We ran r²SCAN on a full-Heusler Ru2VGa(111) slab (outermost layer half a layer of Ga, subsurface Ru) and found that its surface energy σ is 3.2 J/m^2.